Calculations on the reactant complex of the gas-phase abstraction Ta((CH3)3CN)(N(CH3)2)3 + OH → Ta(CH3C(CH2)(CH3)N)(N(CH3)2)3 + H2O (2S+1 = 2) with ωB97X-D3(BJ) yield a relative entropy at 298 K and 1 bar (vs. separated reactants) of -133.6 J/(mol K), an additional inter-reactant Ta–O bond distance of 1.99 Å, a Mayer bond order for the additional inter-reactant Ta-O bond of 1.02, a Hirshfeld fragment charge (first reactant) of 0.23 e and an integrated spin density on the atoms of reactant 1 of 1.00. With r²SCAN+rVV10, we obtain for the reaction Si-O + HBr → Si-Br + H-O of one molecule with one Si-O bond in HfSiO4 in the amorphous state (at one 1.61 Å bond between the attacked Si (bonded to 4 O) and the leaving O (bonded to 1 Si and 1 Hf, bond angle 109°), selected for its low transition state) (remark: a learned potential made the glass; the attacked bond doesn't fully break) a calculated E_g(Γ) of the product cell of 4.67 eV. With r²SCAN+rVV10 with HSE06 band edges, we obtain for Rh on Mo's site in 3R-MoS2 (space group R3m) (remark: less sure for a partly filled d or f shell; a charge may not be stable) an ε(1-/2-) − E_v of 1.35 eV and an E_c − ε(1-/2-) of 0.07 eV. Calculations on the reaction Ru(Me-amd)2(CO)2* → Ru(Me-amd)(CO)2* + Me-amd* on Ru(10-15) precovered with 17.7 Si per nm² (1.69 nm² cell, Me-amd: N,N'-dimethylacetamidinate) with r²SCAN+rVV10//rev-vdW-DF2 (remark: this method puts whole depositions too far uphill; the surface itself rearranges; the layer rearranges into a lower form than its reference; the layer is metastable) yield a reaction energy for separately adsorbed reactants and products of -3.42 eV. Calculations on Sc on Ga's site next to Zn on Ga's site in wurtzite GaN (space group P63mc) (charge 0, spin 1/2, about Cs symmetry, nucleus: N with 3 Ga at 1.95 Å and 1 Zn at 2.22 Å, with the most spin) with PBEsol on HSE06 geometries yield an isotropic ¹⁴N hfcc of 9.88 MHz, a dipolar hyperfine coupling T of ¹⁴N (A∥ = A_iso + 2T) of 13.4 MHz, a quadrupolar coupling constant C_Q for nitrogen-14 of 1.28 MHz and a net unpaired spin inside the atomic Voronoi polyhedron of 0.283 electrons. Calculations on InSb (F-43m) with Ca replacing 3.12% of the In atoms (4.5×10²⁰ cm⁻³) (without spin-orbit coupling, r2SCAN+rVV10 cell size and shape kept as before doping, periodically spaced neutral dopants) with LAK on r²SCAN geometries (remark: not checked against measurements) yield a scattering potential of the dopant for valence band holes (product of cell volume and r.m.s. matrix element, wave vector change 0.48 Å⁻¹, 0.25 eV from the band edge) of 54 eV Å³. Calculations on an ordered monolayer of the carboxylic acid C13H26O2 (R-COOH → RCOO* + ½ H2, R = dodecyl) on pristine (111) facet of Ni (molecules packed at 3.85 per nm², 1 to a cell) with rev-vdW-DF2 (remark: not checked against measurements) yield a ΔE_rxn per molecule (vs uncoated surface + gas, negative if favourable) of -1.80 eV, a ΔE_rxn per unit area (vs uncoated surface + gas, negative if exothermic) of -6.9 eV/nm² and a WF of the uncoated surface of 5.37 eV. With HSE06 on r²SCAN geometries, we obtain for an O atom (bonded to 2 In and 2 Zn; 2.57 Å from the defect) at an O vacancy with one H 2.1 Å away (charge -1; as H on metal; the missing O was bonded to 1 In and 3 Zn; the metals nearest to the vacant site are Zn at 1.6 Å, Zn at 1.9 Å, In at 2.0 Å, Zn at 2.7 Å and Zn at 3.3 Å) in amorphous phase of In-Ga-Zn-O with 3:1:1 cation stoichiometry (remark: such values missed their lab check; a learned potential made the glass; it may ionize in a larger cell; metals trap two of the electrons, and in HSE06 such forms are almost never as stable as charge +1) a ¹⁷O QCC (C_Q) of 5.14 MHz. Calculations on Ag substituted on the Al site at the (211) twin boundary in CuAl2 (θ phase) (segregant areal density 1.36 nm^-2) with r2SCAN (remark: may include another fault beside the boundary) yield a shortest Ag–Al interatomic distance of 2.58 Å, a shortest Ag–Cu interatomic distance of 2.61 Å, a Bader charge of the Ag solute of -1.06 e and a GB expansion along the plane normal, referenced to the clean GB of 0.03 Å. Calculations on the reaction Si-Si + H2 → Si-H + H-Si of one molecule with one Si-Si bond in amorphous SiOₓ with x = 1.75 (modelled as Si40O70) (at one 2.37 Å bond picked for a low transition state and for a low product, with the attacked Si bonded to 3 O and 1 Si, and the leaving Si to 3 O and 1 Si at angles of 107°, 110° and 112° to the bond) with transition-state theory on r²SCAN+rVV10 (remark: not checked against measurements; the glass is a bond-switching model; other bonds change too; may be several orders of magnitude too high; no tunnelling or back reaction) yield a lg k at 25 °C (rate constant k in s⁻¹, reactant molecule already beside the bond) of -31.1 and a log10 per-bond rate (s⁻¹, equilibrated with 1 bar of gas, 25 °C) of -33.7. With HSE06 on r²SCAN+rVV10 geometries, we obtain for polar o-ZrO2 with 12.5% of the cations replaced by Al and 3.12% of the O sites left vacant as compensation ((111) layer, +2% biaxial strain, one quasi-random Zr28Al4O62 structure, lowest polarization-inversion path found with no constraint on the path, 32 formula units) (remark: not checked against measurements; the polar phase is strongly distorted) an energy barrier to polarisation reversal, ΔE_b of 70.0 meV per formula unit. Calculations on the gas-phase reaction MoCl5(C4H8O) → MoCl4(C4H8O) + Cl (thf: tetrahydrofuran) with PBE0-D3(BJ)//ωB97X-D3(BJ) (remark: not checked against measurements) yield a bond dissociation energy (BDE) at 0 K of 1.83 eV.